{"formula": "Ag2ZnIn2S5", "sg": "C2221", "xc": "r²SCAN", "density [g cm⁻³]": 4.75, "energy relative to competing phases [meV atom⁻¹]": 14, "energy of cohesion [eV/atom]": 3.31}
{"formula": "Al2HfO5", "sg": "No. 63", "xc": "r²SCAN", "density [g cm⁻³]": 5.87, "energy relative to competing phases [meV atom⁻¹]": 96, "energy of cohesion [eV/atom]": 6.87}
{"formula": "Li4CoTeO6", "sg": "No. 5", "xc": "r²SCAN", "density [g cm⁻³]": 4.65, "energy relative to competing phases [meV atom⁻¹]": 28, "energy of cohesion [eV/atom]": 4.32}
{"formula": "zircon-type ZrSiO4", "xc": "r²SCAN+rVV10", "density [g cm⁻³]": 4.66, "energy relative to competing phases [meV atom⁻¹]": -51, "energy of cohesion [eV/atom]": 7.18, "measured": "density 4.7 g/cm³ (zircon, mineral)"}
{"formula": "TaRu", "sg": "No. 123", "xc": "r²SCAN", "density [g cm⁻³]": 14.89, "energy relative to competing phases [meV atom⁻¹]": 76, "energy of cohesion [eV/atom]": 7.48, "DOS at E_F [per eV per atom]": 0.92, "measured": "density 14.83 g/cm³ (L1_0)"}
{"formula": "Cu4MnTe4", "sg": "No. 12", "xc": "r²SCAN", "density [g cm⁻³]": 6.74, "energy relative to competing phases [meV atom⁻¹]": 48, "energy of cohesion [eV/atom]": 3.25, "DOS at E_F [per eV per atom]": 0.43}
{"formula": "Ra4Ir2O9", "sg": "No. 164", "xc": "r²SCAN", "density [g cm⁻³]": 9.46, "energy relative to competing phases [meV atom⁻¹]": 30, "energy of cohesion [eV/atom]": 5.02}
{"formula": "Mg3Hg2Se5", "sg": "I-4m2", "xc": "r²SCAN+rVV10", "density [g cm⁻³]": 5.31, "energy relative to competing phases [meV atom⁻¹]": 29, "energy of cohesion [eV/atom]": 2.99}